Calculated properties

AuRuTe4 in P2/m, (100)-oriented surface | r2SCAN | work function 5.1 eV
SrNi2Ge2 in I4/mmm, (102)-oriented surface, NSP calculation | r2SCAN | work function 3.8 eV
Mg6Ni in P-1, (001)-oriented surface, NSP calculation | r2SCAN | work function 3.7 eV
YZnAl in P6_3/mmc, (11-24)-oriented surface | r2SCAN | work function 3.7 eV
Zr2Se2S in C2/m, (131)-oriented surface | r2SCAN | work function 3.9 eV
alpha-Ta2C in P-3m1, (01-12) surface | r2SCAN+rVV10 | work function 3.8 eV
GdIr3B2 in P6/mmm, (11-21) surface | r2SCAN | work function 4.5 eV
GdAl4 in Imma, (100)-oriented surface | r2SCAN | work function 3.9 eV
BiTe in P-3m1, (0001)-oriented surface | LDA | work function 4.8 eV
Zr2CuSi2 in C2/m, (20-1) surface | r2SCAN+rVV10 | work function 3.3 eV
tau-Ti3Ni20B6, (311)-oriented surface, NSP calculation | r2SCAN | work function 4.8 eV
BeP2 in I4_1/amd, (101)-oriented surface | r2SCAN | work function 5.2 eV
CaAu2Si in Pnma, (101)-oriented surface | r2SCAN | work function 3.0 eV
Sc2Ti3Si4 in P21/c, (100) surface | r2SCAN+rVV10 | work function 4.8 eV
MgNiSb2 in P-3m1, (01-11)-oriented surface, NSP calculation | r2SCAN | work function 4.1 eV
NiPt2Te2 in C2/c, (001)-oriented surface, NSP calculation | r2SCAN+rVV10 | work function 4.8 eV
Y3Cu4Ge4 in Immm, (121) surface | r2SCAN | work function 3.9 eV
Ta2V3Si3 in Ibam, (121)-oriented surface | r2SCAN | work function 4.5 eV
Zr5InBi3 in P6_3/mcm, (0001)-oriented surface | r2SCAN | work function 3.5 eV
PbSn in F-43m, (110)-oriented surface | r2SCAN+rVV10 | work function 4.1 eV
NbPd6Au5 in Cmmm, (132) surface | RPBE | work function 4.8 eV
MoCr2C in Cmcm, (021)-oriented surface, NSP calculation | r2SCAN | work function 4.6 eV
Sc5Ge4 in Pnma, (100)-oriented surface | r2SCAN+rVV10 | work function 3.8 eV
CoIr2Te6 in C2/m, (001)-oriented surface | r2SCAN | work function 4.7 eV